First-principles data

Formula & System & Theory & Slab deformation energy [eV] & Distortion energy of the adsorbate, E$_{dist}$,ads [eV] & E$_{int}$ between the deformed adsorbate and surface [eV] & Nonlocal correlation contribution to the adsorption energy (dispersion) [eV] & ΔZPE_ads [eV] & Highest harmonic ν̃ of the adsorbate [cm-1] \\
\hline
BiCl$_3$ adsorbed on silanol-terminated α-cristobalite SiO$_2$(101), 4.9 single (non-geminal) silanols per nm² & molecularly adsorbed at 0.61 per nm² & r²SCAN+rVV10 & 0.33 & 0.10 & -1.42 & -0.30 & 0.01 & 323 \\